Simulation summary

compound, space group, system, functional, result
BiTa₇O₁₉, P-6c2, interstitial Sc atom, "the study of a defect (r2SCAN, against HSE06's band edges)", mid-gap defect formation energy in the most favourable chemical-potential limit -0.77 eV; interstitial formation energy at mid-gap (elemental reference) -6.84 eV
W2Ni3Pt4, C2/m, -, r2SCAN meta-GGA, calculated VBM–CBM gap 0.00 eV
Ba3VAs3O, Pnma, -, r2SCAN+rVV10, calculated min. direct gap 1.08 eV
ZnAlON, Pmc2₁, -, r2SCAN+rVV10, B0 175 GPa
CuPt₅S₈, F-43m, -, r2SCAN meta-GGA, mass per unit volume 8.63 g/cc; formation energy with respect to competing phases 81 meV atom⁻¹; atomization energy per atom 4.39 eV per atom; total density of states (TDOS) at EF 0.42 per eV per atom
SrLa₂WO₇, P2₁/c, -, HSE06 hybrid DFT, calculated VBM–CBM gap 4.46 eV
AgHg₂InSe₄, I-4, -, r2SCAN+rVV10, average volume per atom 28.3 Å^3/atom
Y₂MoO₅, Pnma, -, r2SCAN+U, calculated min. direct gap 2.01 eV; calculated band gap in the presence of spin-orbit coupling 2.01 eV